Crystal & Symmetry & Case & Method & Remark & Result \\
\hline
amorphous multicomponent oxide with In, Ga and Zn cations in a mole ratio of 2:1:2 & - & O atom (bonded to 4 In; 3.41 Å from the defect) at an O vacancy holding two H (charge +2; as one H on metal and a hydroxyl; the missing O was bonded to 2 In, 1 Ga and 1 Zn; nearest metals Zn at 1.9 Å, In at 2.2 Å, Ga at 2.4 Å, In at 2.6 Å and Zn at 3.2 Å) & LAK on r2SCAN geometries & such values missed their lab check; a learned potential made the glass & ¹⁷O quadrupolar coupling constant C_Q -0.61 MHz \\
gas-phase dissociative ionization e⁻ + SiMe(OEt) → Si(OEt)⁺ + CH3 + 2 e⁻ & - & - & B2GP-PLYP-D3(BJ)//ωB97X-D3(BJ) & not checked against measurements & thermodynamic energy threshold E$_{thr}$ at 0 K 9.08 eV \\
amorphous In-Zn oxide (In:Zn = 1:1) & - & O atom (bonded to 1 In and 3 Zn; 3.14 Å from the defect) at an O vacancy holding two H (charge +2; as one H on metal and a hydroxyl; the missing O was bonded to 4 In; nearest metals In at 1.9 Å, In at 2.2 Å, In at 2.3 Å, In at 2.3 Å and Zn at 3.5 Å) & HSE06 on r2SCAN geometries & such values missed their lab check; a learned potential made the glass & ¹⁷O quadrupolar coupling constant C_Q -1.68 MHz \\
a free-standing (100) film of 6 cation layers cut from β (C2/m) Ga2O3 & - & indexed on a 12.2 × 3.0 × 5.8 Å cell, 2×1 cell, with 1 × (3 O replaced by 2 N) on each face per 35 Å² cell & one-shot HSE06 on r2SCAN+rVV10 orbitals and geometries & not checked against measurements; the k-mesh can miss a band edge & E$_{ea}$ relative to the bulk conduction-band edge (mean of both sides) 4.81 eV \\
reduced-density amorphous InGaZnO$_4$ (ρ = 5.53 g cm⁻³) & - & O atom (bonded to 1 In and 2 Ga; 3.88 Å from the defect) at an O vacancy (charge 0; the missing O was bonded to 3 In and 1 Zn; nearest metals In at 1.7 Å, Zn at 2.0 Å, In at 2.5 Å, In at 2.9 Å and In at 2.9 Å) & r2SCAN & such values missed their lab check; a learned potential made the glass & ¹⁷O quadrupolar coupling constant C_Q 6.07 MHz; quadrupolar asymmetry parameter η$_Q$ 0.26 \\
CoSi$_2$ & Fm$\bar{3}$m & suspended (100)-oriented film, 1.77 nm in thickness,, 13 atomic planes thick, silicon outermost on each side & RPBE on rescaled r2SCAN geometries & this method missed its lab check on elements' work functions & work function 4.68 eV \\
W2N & I41/amd & r2SCAN structure & HSE06 + Boltzmann transport with a constant relaxation time & the same calculation in r2SCAN missed its lab check on Hall coefficients for a constant mean free path; the lattice has imaginary phonons at 295 K in one or more functionals & low-field ordinary Hall constant at 295 K for a field applied along the a direction (positive if hole-like) -2.30 ×10⁻¹⁰ m³/C; initial slope dρ_H/dB of the ordinary Hall resistivity at 295 K for B ∥ c (negative if electron-like) -1.37 ×10⁻¹⁰ m³/C; direction-averaged ordinary low-field Hall coefficient R$_H$ at 295 K (negative for electrons) -1.99 ×10⁻¹⁰ m³/C \\
one Ni atom on free-standing graphene with a V$_1$ defect (single C vacancy) & - & at the saddle point for penetration through the sheet & r2SCAN+rVV10 & - & perpendicular distance from the mid-plane of the sheet 0.13 Å; Q$_B$(Ni) 0.55 e; Hirshfeld spin moment of Ni 0.00 μB; net spin moment 0 μB; distance of closest approach between Ni and C atoms 1.69 Å; sheet distortion energy (E$_{dist}$) 1.47 eV \\
amorphous SiO2 with 4.1 OH per nm² & - & reaction O-[C3H9Si]* + WF6 → O-WF5* + [C3H9Si]F at a full inhibitor layer of (dimethylamino)trimethylsilane (bound by SiMe3(NMe2) + H* → SiC3H9* + C2H7N; 2.8 per nm²), 1.45 nm² cell & rev-vdW-DF2//r2SCAN+rVV10 & not checked against measurements; one patch of a glass that a learned potential made; the slab has a lower form & transition-state energy relative to the separated reactants 1.48 eV; ΔE‡ (from the adsorbed state) 1.74 eV; reaction energy before product desorption, relative to the separated reactants -0.04 eV; reaction energy between isolated reactants and isolated products -0.25 eV \\
CuAl$_2$ & I4/mcm & suspended (101)-oriented film, 0.75 nm in thickness,, 12 atomic layers thick, terminated on each side by Al 0.34 Å above the next Cu plane before relaxation, current in the [010] direction at 300 K & r2SCAN & not checked against measurements & ballistic-limit G/W (chemical potential shift Δμ = -0.2 eV) 6.61 G₀/nm; ballistic-limit G/W (chemical potential shift Δμ = -0.1 eV) 6.26 G₀/nm; ballistic-limit G/W (chemical potential shift Δμ = +0.1 eV) 6.69 G₀/nm; ballistic-limit G/W (chemical potential shift Δμ = +0.2 eV) 7.03 G₀/nm \\
rutile TiO$_2$ & P4$_2$/mnm & Mg$_{\mathrm{Ti}}$ center, charge -1, spin 1/2, about Cs symmetry, nucleus: Ti with 6 O at 1.85 to 2.10 Å, 2.1 Å from the atom with the most spin & PBEsol on HSE06 geometries & this charge is never the stable one & ⁴⁷Ti isotropic hyperfine coupling constant 2.03 MHz; ⁴⁷Ti anisotropic hyperfine coupling b (A∥ = a + 2b) -0.19 MHz; quadrupole coupling constant eQV_zz/h for titanium-47 -6.92 MHz; atomic spin population (Voronoi partitioning) -0.022 electrons \\
cyclo[CH(CH(CH3)2)CH2CH2CH(CH3)CH2CH2] adsorbed on Ru(10-11) & - & - & r2SCAN+rVV10//rev-vdW-DF2 & the same calculation in rev-vdW-DF2 missed its lab check on binding energies & free energy of adsorption with harmonic vibrational contributions at 200 °C and 10 Pa -0.34 eV; free energy of adsorption with harmonic vibrational contributions at 300 °C and 10 Pa -0.07 eV; free energy of adsorption with harmonic vibrational contributions at 400 °C and 10 Pa 0.19 eV \\
carbon-depositing step CH$_3$C(C)O* → CH$_3$CO* + C* on the (111) face of rhodium & - & - & RPBE//rev-vdW-DF2 & not checked against measurements & reaction energy with each species adsorbed separately -0.11 eV \\
acetone adsorbed on amorphous Al2O3 with 7.2 OH per nm² & - & not dissociated, surface concentration 0.90E14 cm-2 & rev-vdW-DF2//r2SCAN+rVV10 & not checked against measurements; one small patch, and a learned potential made the glass; the surface is metastable, as it has a lower form & E$_{ad}$ (negative values indicate attraction to the surface) -1.05 eV \\
porous organosilicate glass (SiCOH) with two methyl groups to three Si (modelled as Si27C18O45H54) & - & reaction Si-O + H2O → Si-OH + H-O of one molecule with one Si-O bond, at one 1.63 Å bond picked as typical, with the attacked Si bonded to 3 O and 1 C, and the leaving O to 2 Si at an angle of 133° to the bond & r2SCAN+rVV10 & not checked against measurements; the glass is a bond-switching model & relative energy ΔE of the reactant complex (free gas + empty glass = 0) -0.37 eV \\
Pd$_2$Si & P$\bar{6}$2m & vacancies created by randomly removing Si atoms, c = 3.2/100 per lattice site, or 10% relative to Si sites only, static ions, directional average & PBEsol + Kubo-Greenwood & not checked against measurements; part may come from the host's own distortion; many defects may have changed form on relaxing & ρ$_0$ 64.8 uOhm cm; ρ$_{res}$/c (c = defect concentration) 20 μΩ cm per % of sites \\
F⁻ + HfF$_2$(NH$_2$)⁺ ion-pair channel of gas-phase HfF$_3$(NH$_2$) under electron impact & - & - & ωB97M-V//ωB97X-D3(BJ) & not checked against measurements & thermodynamic energy threshold E$_{thr}$ at 0 K 10.74 eV \\
Re2Al & I4/mmm & 0.2 at.% excess Al & r2SCAN + dilute-defect thermodynamics & this method missed its lab check on diffusion in compounds & Q$_{eff}$ ∥ c (300 °C, Re antisite-vacancy pair, formation + migration) 11.13 eV \\
CuCl2(001) & - & reaction Cu(HCOO)2* → Cu vacancy + Cu(HCOO)2(g) at a top Cu atom (originally bonded to 4 Cl), 1.67 nm² cell & RPBE//r2SCAN+rVV10 & not checked against measurements; a lower magnetic state may exist; a state may be metastable; its electronic state is in doubt & desorption energy of the volatile etch product 0.15 eV \\
silicon (100) surface, 2×1 dimer reconstruction, with one hydrogen atom on each dimer atom & - & Si3H8 adsorbed, surface cell area 1.18 nm² & HSE06-D3(BJ)//r2SCAN+rVV10 & not checked against measurements & ΔE$_{ads}$ for the molecularly adsorbed state (negative = stable) -0.67 eV \\
pristine TiN(100) & - & S atom (bonded to H and C, and to Ti of the surface) of intact adsorbed PhSH, surface coverage 0.86 nm⁻² & RPBE ΔSCF on r2SCAN+rVV10 geometries & its lab check passed, but had no case like this & S 2p3/2 BE (vs. E$_F$, one-point calibration to experiment) 164.43 eV \\
ZrO2 & P42/nmc & interstitial Fe & r2SCAN & this charge state isn't settled & nearest-neighbour Fe–O distance, charge state +2 1.95 Å \\
step in which adsorbed CH$_3$C(CH)CH$_2$ and adsorbed O react to give adsorbed CH$_3$C(CH)CH and adsorbed OH on Mo(321) & - & - & r2SCAN+rVV10//rev-vdW-DF2 & not checked against measurements & reaction energy with each species adsorbed separately 0.06 eV \\
zinc blende AlN doped with 16.7% Er on the cation sites & - & 0 GPa, Al$_{40}$Er$_8$N$_{48}$ quasirandom supercell, single configuration & LDA & not checked against measurements & lattice parameter a 4.471 Å \\